Calculated properties

Bi2InSbSe6, sheet; r²SCAN; hole effective mass (harmonic mean over directions): 0.685 mₑ